- Ba₃In₂Sn₂Cl₂ (space group P6₃/mmc): r2SCAN+rVV10 rigidity modulus 21 GPa, tensile modulus 52 GPa